Simulation summary

Crystal	Symmetry	System	Theory	Remark	Result
cubic BAs	F-43m	Cu on B's site	hybrid DFT (HSE06)	less sure for a partly filled d or f shell; this method missed its lab check	transition level above valence band (+1/0) 0.14 eV; transition level below conduction band (+1/0) 1.69 eV; transition level above valence band (0/-1) 0.55 eV; transition level below conduction band (0/-1) 1.28 eV; transition level above valence band (-1/-2) 1.21 eV; transition level below conduction band (-1/-2) 0.62 eV
polar orthorhombic HfO₂	Pca2₁, No. 29	K interstitial	hybrid DFT (HSE06)	the carriers may be the host's own; a lower state may be missing; the host's gap may be too narrow; this method missed its lab check	transition level above valence band (+1/0) 4.80 eV; transition level below conduction band (+1/0) 1.27 eV